{"formula": "bare a-InGaZnO4", "case": "Si atom (in C6H15O3Si; bonded to 3 O, and to O of the surface) of reacted Si(OEt)4 (split into C6H15O3Si (on O and Zn) and C2H5O (on Zn)), surface coverage 0.86 nm⁻²", "xc": "r²SCAN ΔSCF on r²SCAN+rVV10 geometries", "remark": "its lab check passed, but had no case like this; one small patch, and a learned potential made the glass; other products may be lower", "core-level Si 2p3/2 binding energy (from the vacuum level of the adsorbate-free surface, calibrated to one measured line) [eV]": 108.26}
{"formula": "molybdenum disilicide (MoSi2)", "sg": "I4/mmm", "case": "unsupported (110) film with a thickness of 1.81 nm, made, at 300 K, for charge transport in the [1-10] direction in a slab of 8 atomic planes", "xc": "PBEsol on rescaled r²SCAN geometries", "remark": "not checked against measurements", "ballistic conductance per width (Fermi level shifted by -0.2 eV) [G₀/nm]": 5.07, "ballistic conductance per width (Fermi level shifted by -0.1 eV) [G₀/nm]": 4.38, "ballistic conductance per width (Fermi level shifted by +0.1 eV) [G₀/nm]": 9.42, "ballistic conductance per width (Fermi level shifted by +0.2 eV) [G₀/nm]": 9.81}
{"formula": "cubic indium(III) oxide", "case": "Mg_In, In site with C2 symmetry, charge state -1, free-carrier scattering neglected, defect concentration 1 × 10²⁰ cm⁻³", "xc": "HSE06 (partly with r²SCAN force constants) + T-matrix and Boltzmann transport", "remark": "the same calculation in r2SCAN missed its lab check on dopants that give free carriers; the defect's scattering is probably a little low", "lattice thermal conductivity at 300 K (with only the defect's force-constant change) [W/(m K)]": 12.3}
{"formula": "Rh thermal ALD on the Rh(111) surface with Rh(acac)3 as the precursor and HCOOH as the co-reactant", "case": "doses: 10 Pa for 2 s then 100 Pa for 10 s, with 5 s purges, acac: acetylacetonate", "xc": "a mean-field microkinetic model on RPBE//rev-vdW-DF2 (worse than guessing on published processes)", "remark": "this model missed its lab check; the model has no sink for the precursor's carbon, so any that stays limits growth; no growth of Rh; that may be false, as this functional puts deposition too far uphill", "net Rh growth per cycle (100 °C) [atoms/nm²]": 0.00, "net Rh growth per cycle (200 °C) [atoms/nm²]": 0.00, "net Rh growth per cycle (300 °C) [atoms/nm²]": 0.00, "net Rh growth per cycle (400 °C) [atoms/nm²]": 0.00}
{"formula": "gas-phase dissociation GeH3Me → GeH2Me + H", "xc": "CCSD(T)//ωB97X-D3(BJ)", "remark": "not checked against measurements", "bond dissociation energy at 0 K [eV]": 3.63}
{"formula": "reaction Ta((CH3)3CN)(N(CH3)2)3* → Ta((CH3)3CN)(N(CH3)2)2* + N(CH3)2* on Si-terminated TaSi2(10-12)", "xc": "optB88-vdW//rev-vdW-DF2", "remark": "the same calculation in rev-vdW-DF2 missed its lab check", "activation barrier from the adsorbed reactant [eV]": 0.57, "energy of the transition state relative to the gas-phase reactant [eV]": -1.83}
{"formula": "polar Pca2₁ ZrO2 with cation-site Nb and anion-site N fractions of 3.12% and 1.56% respectively", "case": "σ = 0, Zr31NbO63N SQS (one configuration), monodomain, direction 1 = longest axis, direction 3 = +P defined from the fluorite structure", "xc": "r²SCAN+rVV10", "remark": "not checked against measurements", "elastic constant C44 [GPa]": 87, "elastic constant C55 [GPa]": 89, "elastic constant C66 [GPa]": 125}
{"formula": "the fifth intermediate in the aqueous cleavage of the Si-N bond of Si(NH2)3-NH2 (a cluster model of silicon nitride) by H3PO4 with H3O⁺", "case": "3 further explicit waters, etchant at 1 mol/L, its parts already together, associative path; at this point: adduct", "xc": "ωB97M-V/SMD//B3LYP-D4", "Si-N Wiberg bond order (bond to the leaving group)": 0.67, "intrinsic atomic orbital charge on the central Si [e]": 1.72, "intrinsic atomic orbital charge on the leaving N [e]": -0.99}
{"formula": "OH-terminated amorphous SiO2 (4.1 OH nm⁻²)", "case": "inhibitor layer of 1,2-ethanedithiol (bound by ethanedithiol → C2H5S2* + H*, opening a bond of the surface), supercell area of 1.45 nm²", "xc": "HSE06-D3(BJ)//r²SCAN+rVV10", "remark": "r2SCAN+rVV10 missed its lab check on layers' densities and losses; one patch of a glass that a learned potential made; sensitive to the site; the slab has a lower form; this layer may not form", "saturation coverage (until sites run out or further molecules gain over 1.3 eV less than the first) [molecules per nm²]": 3.4}
{"formula": "gaseous dicobalt hexacarbonyl tert-butylacetylene (CCTBA)", "case": "Co atom (bonded to 5 C and Co; one of 2 alike), isolated, in vacuum", "xc": "r²SCAN on r²SCAN+rVV10 geometries", "Bader charge of Co (ground state) [e]": 0.55, "Bader charge of Co (with the core hole, counting its charge) [e]": 0.39}
{"formula": "gas-phase reaction Mo(nPr)Cl5 → MoCl5 + nPr", "xc": "ωB97M-V//PBE0-D3(BJ)", "remark": "unsure, as CCSD(T) disagrees", "bond dissociation enthalpy at 298 K [kJ/mol]": 59.0, "Gibbs energy of reaction at 298 K and 1 bar [kJ/mol]": -2, "Gibbs energy of reaction at 500 K and 1 bar [kJ/mol]": -42, "Gibbs energy of reaction at 700 K and 1 bar [kJ/mol]": -82}
{"formula": "transformation of HF plus SiH2F(GeH3) into SiH2F2 plus GeH4 under aqueous conditions", "case": "in pure water, 1 M undissociated molecules, continuum solvation only", "xc": "ωB97M-V/C-PCM//B3LYP-D4", "remark": "checked against only a few measurements", "Gibbs energy of reaction at 25 °C [kJ/mol]": -133.3}
{"formula": "monoclinic hafnia", "sg": "P21/c", "case": "Ru_Hf, total magnetic moment 3 μB for q = +1 and 2 μB for q = 0", "xc": "HSE06 + one-dimensional multiphonon theory", "remark": "the host also self-traps holes; depends on where the coupling is taken; such values missed their lab check badly, and real capture can be far faster", "direct multiphonon capture cross-section at 300 K (hole capture at charge 0) [cm²]": 2.2e-19, "direct multiphonon capture cross-section at 150 K (hole capture at charge 0) [cm²]": 1.2e-19, "direct multiphonon capture cross-section at 450 K (hole capture at charge 0) [cm²]": 5.3e-19, "direct multiphonon capture coefficient at 300 K (hole capture at charge 0) [cm³/s]": 1.4e-12, "activation energy of the capture cross-section near 300 K (hole capture at charge 0) [eV]": 0.05}
{"formula": "4H-silicon carbide", "case": "Pt_i, total magnetic moment 0 μB for q = +2 and 1 μB for q = +1", "xc": "DD-r²SCAN", "remark": "other motions may carry the capture; such barriers missed their lab check, and real ones can be far lower", "Marcus capture barrier (electron capture at charge +2) [eV]": 2.10}
{"formula": "gaseous PMe2Ph", "xc": "PBE0-D3(BJ)", "dipole moment [D]": 1.27, "HOMO energy [eV]": -6.23, "calculated HOMO-LUMO gap [eV]": 5.72, "zero-point energy [kJ/mol]": 438.3, "standard entropy at 298 K [J/(mol K)]": 400, "harmonic wavenumber of the strongest infrared band [cm-1]": 718}
{"formula": "corundum (aluminum oxide)", "case": "Ga_Al–H_i, charge +1, C1 symmetry, local vibrational mode: the 2nd highest of 3, a bend or wag of H across its bond to O", "xc": "HSE06 at r²SCAN's lattice", "harmonic wavenumber [cm-1]": 1281}